According to BLYP, the neutral Te_Se defect (site 2 of 3) in CdHg4Se3Te2 (space group Cm, #8) (supercell size: 30 atoms, reference: pure elements) has a defect formation energy of 0.19 eV.

According to PBEsol+D3(BJ), the neutral V_K defect in KNaSn2Cl6 (space group R3, #146) (supercell size: 40 atoms, reference: pure elements) (remark: doubtful: it includes the strain energy of another functional's geometry) has a defect formation energy of 3.88 eV.

According to GGA-PBEsol, the neutral V_Mn defect (next to 7 Ni and 5 Pd) in Mn2FePd3Ni6 (space group Amm2, #38) (supercell size: 24 atoms, reference: pure elements) has a defect formation energy of 1.87 eV.

According to PET-OMat-S (machine-learned potential), the neutral H_i defect in Ba2Sr3Ga5Sn (space group P-6m2, #187) (supercell size: 33 atoms, reference: pure elements) has a defect formation energy of 0.09 eV.